Computed values

Formula  Space group  Functional  Result
Ga1 Mg1 Rh4 Sc2  R-3m  DFT (r2SCAN)  reflectance (450 nm) 45 %; reflectance (550 nm) 42 %; reflectance (633 nm) 57 %; reflectance (650 nm) 58 %
V2OF8  P2/c  r2SCAN+rVV10  mean electron mass 13.00 m_e
Ge1 V6 W5  Immm  DFT (r2SCAN)  permittivity at 633 nm (ε1) 0.58; permittivity at 633 nm (ε2) 27
Ga2 Mn1 Pd9  P4/mmm  DFT (r2SCAN)  states at the Fermi level 0.74 per eV per atom
Mg6Al7  R-3m  DFT (r2SCAN)  electrons per atom (filled shells, Al 3p) 2.7; band centre from the Fermi level (filled shells, Al 3p) -3.68 eV
Hf2 N1 P1  P6₃/mmc  DFT (r2SCAN)  field gradient Vzz (N) -0.25 ×10²¹ V/m²; field gradient's asymmetry (N) 0.00; quadrupole coupling size (N) 0.122 MHz; highest NQR line (N) 0.092 MHz
Ca3AuSi3  C2/m  DFT (r2SCAN)  nearest neighbours (Si–Si) 2.33 Å; nearest neighbours (Au–Si) 2.54 Å; nearest neighbours (Ca–Si) 3.06 Å; nearest neighbours (Ca–Au) 3.09 Å
C1 Sc2 Sn2 Y2  I4/mmm  DFT (r2SCAN)  nearest neighbours (Sc–C) 2.26 Å; nearest neighbours (Y–C) 2.50 Å; nearest neighbours (Sc–Sn) 3.11 Å
CdCoPu2O8  Cmmm  r2SCAN+U  electron mass (along c) 1.2 m_e; electron mass (along b) 16 m_e
As4 Mg3 Si2  C2/c  DFT (r2SCAN)  gap slope with pressure 15.3 meV/GPa; theoretical gap slope with log volume -0.88 eV; theoretical least direct gap slope with log volume -1.28 eV; hydrostatic bulk modulus 57.6 GPa
Co1 La1 O6 Ru1  P312  r2SCAN+U  field gradient Vzz (O) -4.44 ×10²¹ V/m²; field gradient's asymmetry (O) 0.53; quadrupole coupling size (O) 2.75 MHz; highest NQR line (O) 0.786 MHz
Ba2Fe(HP2O7)(P2O7)  P1  r2SCAN+U  energy above hull 0.0 meV/atom; density 3.99 g/cm³
Br3 Ga1 Sn1  R3c  r2SCAN+rVV10  mean Bader basin volume (Ga) 27.2 Å³; mean Bader basin volume (Sn) 27.3 Å³; mean Bader basin volume (Br) 37.0 Å³
Bi6 Hf1 O16 P2  C2  DFT (r2SCAN)  elastic constant (C46) 1.8 GPa
UPdSb2  P4/nmm  DFT (r2SCAN)  energy of formation -0.65 eV/atom
Cu2HgSiTe2Se2  C2  hybrid DFT (HSE06)  theoretical least direct gap 0.84 eV; theoretical band gap with spin-orbit coupling 0.73 eV; theoretical least direct gap with spin-orbit coupling 0.73 eV
Cr1 F6 Fr2 Rb1  Fm-3m  r2SCAN+U  net moment 0.30 μB/atom
Mg1 Ni2 Sb2 Ti1  I-42d  r2SCAN + spin-orbit coupling  valence spin splitting 0.00 meV; valence spin splitting coefficient α 0.06 eV Å; conduction spin splitting 0.00 meV; conduction spin splitting coefficient α 0.11 eV Å
Cl4 Cs2 Pb1  I4/mmm  r2SCAN+rVV10  electrons per atom (filled shells, Cs 5p) 6.0; band centre from the valence band top (filled shells, Cs 5p) -7.75 eV; electrons per atom (filled shells, Pb 6s) 1.9; band centre from the valence band top (filled shells, Pb 6s) -6.45 eV; electrons per atom (filled shells, Pb 6p) 1.3; electrons per atom (filled shells, Cl 3p) 5.6
RbCuTiTe2Se  P21/m  r2SCAN+rVV10  net spin moment (with spin-orbit coupling) 0.08 μB per formula unit
Nb1 Ru1 Ta1 V1  P4mm  DFT (r2SCAN)  mean Bader basin volume (Ta) 16.1 Å³; mean Bader basin volume (Nb) 15.4 Å³; mean Bader basin volume (V) 12.2 Å³; mean Bader basin volume (Ru) 18.8 Å³
Ti4Nb4Sn3  I4/mmm  DFT (r2SCAN)  bulk modulus 140 GPa
C₉H₁₆O₄  P-1  hybrid DFT (HSE06)  theoretical band gap 5.66 eV
Ta2MoS6  Cm  r2SCAN+rVV10  plasma frequency 1.72 eV; rms Fermi velocity 2.26 ×10⁵ m/s; resistivity times mean free path 39.8 ×10⁻¹⁶ Ω m²; lowest plasma frequency 0.29 eV; highest plasma frequency 2.50 eV; resistivity times mean free path along best axis 18.8 ×10⁻¹⁶ Ω m²